Calculated properties

TlSbO3 (P-31c), (0001) surface by HSE06, with the vacuum from r²SCAN+rVV10 => IP (HSE06) 5.40 eV, hybrid-functional (HSE06) electron affinity at the most stable facet 2.16 eV
SrRbCl3 (Pm-3m, cubic) by HSE06 => theoretical bandgap energy 6.00 eV
BeKP (P4/nmm, tetragonal) by r²SCAN+rVV10 => volume per atom 19.2 Å³/atom
strained hBN:C [C_B at (-1,0), (0,0) + C_N at (-1,-1), (1,1), ε = (+2%, 0%)] by ΔSCF with r²SCAN (spin-purified singlet) => zero-phonon energy E_ZPL 1.840 eV
U2NiC2 (I4/mmm), (110) surface by RPBE => RPBE molecular adsorption energy of N2 -0.44 eV
W3V7Si6 (P-62m, hexagonal) by r2SCAN => volume per atom 13.3 Å³/atom
Si2Se3F2 (Pmn21, orthorhombic) by r²SCAN+rVV10 => magnetic moment 0.00 Bohr magnetons per atom
Cs2LiScBr6 (Fm-3m) by r²SCAN+rVV10 => mass per unit volume 4.27 g/cm^3, ΔE vs. competing phases 5 meV/atom, cohesive energy 3.65 eV atom⁻¹
PtInCl7 (C222) by HSE06 => theoretical bandgap energy 3.12 eV
strained Al36Ga10B2N48:Sn with ε = +1% by VASP (PBEsol, Makov-Payne) => depth of the (+1/−1) charge-state transition level -0.0837 eV, optical ionization energy E_opt 0.886 eV
CuI, doped with 10^15 cm⁻³ Zn, grown at 225 °C with anion share 0.85 and 10^−3 bar of hydrogen, annealed at 200 °C by HSE (33% exact exchange) defect energies with mass action (remark: hydrogen from H2 or its compound with the anion, whichever gives it the lower chemical potential) => log₁₀ of the valence-band hole concentration in cm⁻³ 20.27
SrKP (Pnma, orthorhombic) by r²SCAN+rVV10 => mass per unit volume 2.79 g/cm^3, ΔE vs. competing phases -53 meV/atom, cohesive energy 3.07 eV atom⁻¹